DFT results

beta-Si3N4, boron–vacancy complex (BSi–VN), charge -1, spin 1/2, on the N site with 3 Si at a mean 1.73 Å, about Cs symmetry, nucleus: N with 3 Si at 1.73 to 1.74 Å, 4.3 Å from the atom with the most spin, mean of 2 alike by r2SCAN on HSE06 geometries (remark: this charge is never the stable one) → ¹⁴N NQCC -2.27 MHz, Voronoi atomic spin population ρ 0.006 electrons